{"compound": "Cl⁺ fragment ion production via e⁻ + Al(CF3)Cl → Al(CF3) + Cl⁺ + 2e⁻ in the gas phase", "method": "ωB97M-V//ωB97X-D3(BJ)", "remark": "not checked against measurements", "thermochemical threshold E_th(0 K) [eV]": 16.26}
{"compound": "AlN", "system": "P atom occupying a N lattice site, charge 0, atom: P with 4 Al at 2.18 to 2.22 Å, part of the defect", "method": "PBEsol ΔSCF on r2SCAN geometries", "remark": "such values missed their lab check, which had only other elements", "P 2p BE shift referenced to the phosphorus-on-aluminum defect with charge +2 [eV]": -7.08}
{"compound": "amorphous In2O3 (a-In2O3)", "system": "O atom (bonded to 4 In; 3.55 Å from the defect) at interstitial H (charge -1; as a hydroxyl; nearest metals In at 2.6 Å, In at 2.6 Å, In at 2.8 Å, In at 2.9 Å and In at 3.0 Å)", "method": "HSE06 on r2SCAN geometries", "remark": "such values missed their lab check; a learned potential made the glass; it may ionize in a larger cell; metals trap two of the electrons, and in HSE06 such forms are almost never as stable as charge +1; includes a lasting rearrangement of the glass", "¹⁷O C_Q [MHz]": -3.23}
{"compound": "InGaZnO4 (R3m) with Ge on 25% of the In sites (3.1×10²¹ cm⁻³)", "system": "crystal with Ga and Zn in separate layers, periodic array of neutral dopants, at the undoped r2SCAN lattice, no spin-orbit coupling", "method": "HSE06 on r2SCAN geometries", "remark": "this method missed its lab check", "calculated bandgap shift upon doping, measured between the host-like band edges [eV]": -0.645}
{"compound": "the reaction cyclo[CH2CH2CH2CH2CH2CH2]* → cyclo[CH2CH2CH2CH2CH2CH]* + H* on Cu(111)", "method": "r2SCAN+rVV10//rev-vdW-DF2", "remark": "the same calculation in rev-vdW-DF2 missed its lab check", "activation energy (E_a) relative to the adsorbed reactant state [eV]": 1.38, "apparent activation barrier, referenced to the gas-phase reactant [eV]": 0.74}
{"compound": "reaction of RhCl(PF3)2 with SiH2Cl2 to form Rh(SiHCl2)(PF3)2 and HCl in the gas phase", "method": "r2SCAN-D4//ωB97X-D3(BJ)", "remark": "not checked against measurements", "enthalpy of reaction at 298 K [kJ mol⁻¹]": 26.5}
{"compound": "a-In-Zn-O (cation ratio In:Zn = 1:1)", "system": "In atom (neighbours O at 2.14, 2.22, 2.23, 2.24, 2.26 and 2.29 Å; nearest metal Zn at 2.91 Å; 4.82 Å from the defect) at an O vacancy (charge +1; the missing O was bonded to 1 In and 2 Zn; nearest metals Zn at 1.7 Å, Zn at 1.9 Å, In at 2.4 Å, In at 3.4 Å and Zn at 3.6 Å)", "method": "LAK on r2SCAN geometries", "remark": "not checked against measurements; a learned potential made the glass; it may ionize in a larger cell; the isotropic part lacks core polarization; this form is never the stable one in HSE06", "Fermi contact term for ¹¹⁵In [MHz]": 87.0, "principal hyperfine parameter A_ii of ¹¹⁵In (smallest in magnitude) [MHz]": 87.0, "¹¹⁵In hyperfine interaction along the principal axis of second-strongest coupling [MHz]": 87.0, "principal hyperfine parameter A_ii of ¹¹⁵In (largest in magnitude) [MHz]": 89.0}
{"compound": "tetragonal-phase WSi2(110) / TiN(111) (N-terminated) coincidence interface containing interstitial O", "system": "1 solute per 0.71 nm², 4:9 surface unit cell match, twist angle 0.2°, TiN strain 1.2% and 0.4%", "method": "RPBE", "remark": "the same calculation in r2SCAN missed its lab check; an idealized interface, with no sites tried inside the TiN", "change in Griffith work of interfacial separation per solute atom (Rice-Wang, negative if embrittling), solute on the TiN fracture surface [eV]": 1.44}
{"compound": "lone zinc atom on a free-standing one-layer 1H-MoSe2 membrane with one vacant Se column (two Se atoms missing)", "method": "RPBE on r2SCAN+rVV10 geometries", "remark": "not checked against measurements; assumes that the spin changes freely", "through-sheet diffusion barrier from where the atom lands [eV]": 2.56}
{"compound": "reaction Pt(CH3)3Cp(g) + SiH2I2(g) → PtSi(s) + CpH(g) + 3/2 C2H4(g) + H2(g) + 2 HI(g)", "method": "CCSD(T) with measured sublimation enthalpies and rev-vdW-DF2's formation energy of the solid", "reaction enthalpy ΔH at T = 298 K [eV]": -0.48}
{"compound": "BeTe", "space_group": "F-43m", "system": "slip by 1/2[1-10] on (111), in the glide set", "method": "DFT (r2SCAN)", "remark": "not checked against measurements", "unstable SFE with both in-plane and out-of-plane relaxation [mJ/m²]": 841, "fractional slip displacement at the energy maximum, with lateral as well as normal relaxation": 0.25}
{"compound": "single Ni atom on suspended single-layer GaSe with one V_Se in the top face", "method": "r2SCAN+rVV10", "remark": "not checked against measurements", "through-plane migration barrier across the sheet from the deepest site [eV]": 2.55}
{"compound": "one Ru atom incorporated in the a-SiC:H network with 42% H", "system": "charge state 0, ground-state site in each structural model, averaged over models", "method": "DFT (r2SCAN)", "remark": "not checked against measurements; the glass is a bond-switching model", "solution energy with respect to elemental bulk Ru [eV]": 0.98, "E_sol vs. isolated Ru atom [eV]": -5.29}
{"compound": "reaction Mo((CH3)3CN)2(N(CH3)2)2* → Mo((CH3)3CN)2(N(CH3)2)* + N(CH3)2* on Mo/N-terminated β-Mo2N(001)", "method": "harmonic transition-state theory on RPBE//rev-vdW-DF2", "remark": "the program warned about an electronic state", "log10 of the forward rate coefficient in s⁻¹ at 200 °C": 8.1, "log10 of the forward rate coefficient in s⁻¹ at 300 °C": 9.0, "log10 of the forward rate coefficient in s⁻¹ at 400 °C": 9.7, "log10 of the backward rate constant in site⁻¹ s⁻¹ at 300 °C and unit coverages": 2.1, "base-10 logarithm of the reactive sticking coefficient at 300 °C": -8.4}
{"compound": "SnF2I⁻ + F dissociation channel of electron attachment to an isolated SnF3I molecule", "method": "B2GP-PLYP-D3(BJ)//ωB97X-D3(BJ)", "remark": "not checked against measurements", "thermochemical threshold E_th(0 K) [eV]": 0.45}
{"compound": "Al-doped ferroelectric orthorhombic HfO2 (Pca2_1) with 12.5% of the cations substituted, the dopants clustered on neighboring sites and charge-compensating vacancies on 3.12% of the O sites", "system": "Hf28Al4O62 cell at zero stress, most favorable ferroelectric switching path found without constraints in 32 formula units", "method": "HSE06 on r2SCAN+rVV10 geometries", "remark": "not checked against measurements", "ΔE_sw (switching barrier) [meV per formula unit]": 39.6}
{"compound": "B2 PdCu", "space_group": "Pm-3m", "system": "r2SCAN structure", "method": "LAK", "average carrier speed at the Fermi level [×10⁵ m/s]": 8.17}
{"compound": "sodium- and boron-codoped wurtzite ZnO, with 4.17% and 4.17% of cation sites occupied, respectively", "system": "fully relaxed, single Zn44Na2B2O48 SQS", "method": "r2SCAN+rVV10", "volume per cation site [Å³]": 22.95, "c/a ratio": 1.614, "u_avg (wurtzite internal parameter)": 0.3788}
{"compound": "gas-phase ion-pair formation e⁻ + SeCl(OMe) → SeCl⁻ + OCH3⁺ (rearranged) + e⁻", "method": "PBE0-D3(BJ)//ωB97X-D3(BJ)", "remark": "not checked against measurements", "thermochemical threshold E_th(0 K) [eV]": 7.21}
{"compound": "amorphous SiO2 with 4.1 Si-CH3 groups/nm²", "system": "O atom (in O2; bonded to O, and to C of the surface) of reacted O3 (split into CH3O (with CH3 from the slab, with no bond to the surface) and O2 (on C and Si)), coverage 0.69 × 10¹⁴ cm⁻²", "method": "r2SCAN on r2SCAN+rVV10 geometries", "remark": "one small patch, and a learned potential made the glass; other products may be lower; less sure, as electrons probably drifted into a level that the hole pulls down", "final-state Bader charge of O, including the core-hole charge [e]": -0.31, "increase in the adsorbate's Bader electron population with the core hole (an overestimate of the charge transfer)": 0.34}
{"compound": "bare anatase TiO2(101)", "system": "etch step CF4(g) → CF3 (on 1 O) + F (on 1 Ti) (CF4 breaking its C-F bond), 1.16 nm² cell", "method": "rev-vdW-DF2//r2SCAN+rVV10", "remark": "not checked against measurements", "E_ads before reaction (negative = bound) [eV]": -0.19, "energy of the product relative to the separated reactants [eV]": -1.14}
{"compound": "water-induced Y–O bond scission in aqueous YCl2(H2O)-OY(OH)2(H2O) (a molecular model of Y2O3)", "system": "model with 3 extra explicit waters, bond hydrolysis in pure water", "method": "ωB97M-V/SMD//B3LYP-D4", "remark": "this method missed its lab check; the change with temperature is unreliable; the metal has fewer neighbors than in many solids, so may react far more easily than its film; the metal may hold too few waters; ωB97M-V's barriers on metals are below measured ones; forms with a further bridge, which can be much lower, were left out", "largest free energy barrier at 80 °C measured from the reactants or any preceding minimum [kJ mol⁻¹]": 35.2, "log10 of the reaction rate per bond in 1/s from the Eyring equation for pure water at 80 °C": 7.7, "largest free energy barrier at 160 °C measured from the reactants or any preceding minimum [kJ mol⁻¹]": 34.2, "log10 of the reaction rate per bond in 1/s from the Eyring equation for pure water at 160 °C": 8.8}
{"compound": "silicon–manganese neutral-atom pair in isolation", "system": "ΔE = E_pair − ΣE_atom, lowest electronic state identified", "method": "scalar-relativistic PBE0", "remark": "not checked against measurements", "interaction potential at an internuclear distance of 0.45 Å [eV]": 976.5, "interaction potential at an internuclear distance of 0.5 Å [eV]": 723.7, "interaction potential at an internuclear distance of 0.6 Å [eV]": 424.9, "interaction potential at an internuclear distance of 0.7 Å [eV]": 265.0, "interaction potential at an internuclear distance of 0.8 Å [eV]": 163.4, "interaction potential at an internuclear distance of 0.9 Å [eV]": 98.79}
{"compound": "gas-phase dissociative electron attachment e⁻ + GeMe(NMe2) → Ge(NMe2) + CH3⁻", "method": "r2SCAN-D4//ωB97X-D3(BJ)", "remark": "not checked against measurements", "thermochemical threshold E_th(0 K) [eV]": 2.63}